{"formula": "Na3N", "sg": "Pm-3m", "xc": "WC", "elastic constant C44 [GPa]": 7.19, "Poisson's ratio (Hill average)": 0.281, "longitudinal speed of sound in a polycrystal [km/s]": 5.627, "transverse speed of sound in a polycrystal [km/s]": 3.107, "elastic Debye temperature [K]": 347.3}
{"formula": "Ca3Ga3Si2SbO14", "sg": "P321", "xc": "SevenNet-l3i5 (machine-learned potential)", "elastic constant C44 [GPa]": 14.21, "Poisson's ratio (Hill average)": 0.382, "longitudinal speed of sound in a polycrystal [km/s]": 5.746, "transverse speed of sound in a polycrystal [km/s]": 2.512, "elastic Debye temperature [K]": 360.9}
{"formula": "MgLa4Ag2Zn", "sg": "R-3m", "xc": "PET-OMat-S (machine-learned potential)", "elastic constant C44 [GPa]": 9.85, "Poisson's ratio (Hill average)": 0.372, "longitudinal speed of sound in a polycrystal [km/s]": 3.089, "transverse speed of sound in a polycrystal [km/s]": 1.393, "elastic Debye temperature [K]": 153.0}
{"formula": "Y2Pd6In", "sg": "P-3m1", "xc": "r²SCAN", "elastic constant C44 [GPa]": 8.80, "Poisson's ratio (Hill average)": 0.419}
{"formula": "Pd3Si", "sg": "Pm-3m", "xc": "GGA-PBEsol", "elastic constant C44 [GPa]": 94.33, "Poisson's ratio (Hill average)": 0.341, "longitudinal speed of sound in a polycrystal [km/s]": 5.451, "transverse speed of sound in a polycrystal [km/s]": 2.678, "elastic Debye temperature [K]": 372.3}
{"formula": "Hf2Zr3N4", "sg": "P-3m1", "xc": "SevenNet-l3i5 (machine-learned potential)", "elastic constant C44 [GPa]": 91.96, "Poisson's ratio (Hill average)": 0.306, "longitudinal speed of sound in a polycrystal [km/s]": 6.059, "transverse speed of sound in a polycrystal [km/s]": 3.201, "elastic Debye temperature [K]": 448.8}
{"formula": "TiCoNi2Ge2", "sg": "P4mm", "case": "constrained to the TiPdNi2Ge2 lattice", "xc": "PET-OMat-S (machine-learned potential)", "elastic constant C44 [GPa]": 26.45, "Poisson's ratio (Hill average)": 0.366, "longitudinal speed of sound in a polycrystal [km/s]": 4.742, "transverse speed of sound in a polycrystal [km/s]": 2.177, "elastic Debye temperature [K]": 302.2}
{"formula": "PdAuIn2", "sg": "P-3m1", "xc": "MACE-MPA-0 (machine-learned potential)", "elastic constant C44 [GPa]": 30.31, "Poisson's ratio (Hill average)": 0.412}